1. chalcopyrite CuBSe₂: CAM-B3LYP calculated band gap 5.3 eV
2. CuAuZnGeS₄ in I4̄: HISS volume 20 Å³ per atom